orthorhombic OsCrW (Imma, No. 74); PET-OMat-S (machine-learned potential); formation energy 0.1 eV atom⁻¹
Nb3CoNi2Si3 (P3m1), +0.5% biaxial strain in the (0001) plane; PET-OMat-S (machine-learned potential); total energy per atom referenced to zero strain 0.366 meV/atom; direction-averaged in-plane stress σip (positive for tension) 0.754 GPa
Mg3MnO4 (Pmmm), -0.8% biaxial strain in the (010) plane; rigid-ion Morse (force field); total energy per atom referenced to zero strain 1.263 meV/atom; direction-averaged in-plane stress σip (positive for tension) -2.607 GPa
monoclinic PdFe3 (P2/m, No. 10); DFT-PBEsol; density of states N(E) averaged over approximately EF ± 0.2 eV 0.776 states/eV per atom; mean magnitude of the group velocity on the Fermi surface 3.346 10⁵ m/s; spin polarisation of the electronic states near the Fermi level -52.97 %; largest on-site spin moment 2.681 μ_B
V5CdC2 (Immm); DFT-PBEsol; theoretical Eg 0.0 eV
trigonal MnLaSbO6 (P312, No. 149), at 6 GPa; hybrid DFT (HSE06); largest on-site spin moment 2.731 μ_B
monoclinic InAl5P2Bi4 (Cm, No. 8); PET-MAD-S 1.6 (machine-learned potential); bulk modulus 51 GPa
hexagonal Co7Fe2 (P-62m, No. 189); DFT-PBEsol; density of states N(E) averaged over approximately EF ± 0.2 eV 0.878 states/eV per atom; spin polarisation of the electronic states near the Fermi level -19.46 %; largest on-site spin moment 2.285 μ_B